formula; space group; case; functional; ⁶⁷Zn quadrupolar coupling constant C_Q [MHz]; asymmetry parameter of the electric-field-gradient (EFG) tensor; spin density integrated over the atom's Voronoi cell [electrons]; integrated p spin density inside the atomic PAW sphere [electrons]; d-orbital spin population in the atom's PAW sphere [electrons]
wurtzite ZnO; P63mc; Sn on Zn's site next to a vacancy of Zn, charge +1, spin 1/2, about C1 symmetry, nucleus: Zn with 4 O at 1.97 to 1.98 Å, 3.55 Å from the atom with the most spin; HSE06; -1.81; 0.73; -0.001; -0.001; 0.001